| formula | symmetry | case | method | remark | result |
|---|---|---|---|---|---|
| tetragonal strontium magnesium tungstate | - | under biaxial strain of -3% in the (001) plane, other dimensions fixed | r²SCAN | - | frequency of the lowest Γ-point optical mode (negative values denote imaginary frequencies) 100.5 1/cm; mean electronic dielectric constant ε∞ 4.110; n∞ (orientational average) 2.027; linear birefringence (e-ray index minus o-ray index) 0.017 |
| scandium tin nitride ScSn3N4 | No. 221 | - | MACE-MPA-0 (machine-learned potential) | - | frequency of the lowest Γ-point optical mode (negative values denote imaginary frequencies) -173.8 1/cm |
| copper zinc hydride CuZnH2 | No. 123 | - | PET-OMAD-S (machine-learned potential) | - | frequency of the lowest Γ-point optical mode (negative values denote imaginary frequencies) -695.9 1/cm |
| Pt4GeSi | C2/m | - | MACE-MPA-0 (machine-learned potential) | doubtful | frequency of the lowest Γ-point optical mode (negative values denote imaginary frequencies) 74.77 1/cm |
| Ca2NH | P-3m1 | - | DFT-LDA | - | frequency of the lowest Γ-point optical mode (negative values denote imaginary frequencies) 190.2 1/cm |
| niobium cadmium aluminum carbide Nb4CdAlC2 | No. 187 | - | MACE-MPA-0 (machine-learned potential) | - | frequency of the lowest Γ-point optical mode (negative values denote imaginary frequencies) 60.54 1/cm |
| KLaHf2O6 | Amm2 | - | SevenNet-l3i5 (machine-learned potential) | - | frequency of the lowest Γ-point optical mode (negative values denote imaginary frequencies) -27.29 1/cm |
| NbMnCoAl intermetallic | No. 216 | (001) plane strained biaxially by -1.5% | r²SCAN | - | frequency of the lowest Γ-point optical mode (negative values denote imaginary frequencies) 236.9 1/cm |
| Ta2ZnPb intermetallic | No. 47 | - | PET-OMat-S (machine-learned potential) | - | frequency of the lowest Γ-point optical mode (negative values denote imaginary frequencies) -53.43 1/cm |
| gallium aluminum arsenide Ga2AlAs3 | No. 44 | (001) plane strained biaxially by +1% | DFT-LDA | - | frequency of the lowest Γ-point optical mode (negative values denote imaginary frequencies) 76.77 1/cm |
| Pb3HfTi2O9 | P4mm | - | SevenNet-l3i5 (machine-learned potential) | - | frequency of the lowest Γ-point optical mode (negative values denote imaginary frequencies) 20.50 1/cm |
| YCrAsS | No. 129 | - | PET-OMat-S (machine-learned potential) | doubtful: it relaxed to a cell whose proportions differ from the given one's by over 8% | frequency of the lowest Γ-point optical mode (negative values denote imaginary frequencies) 40.54 1/cm |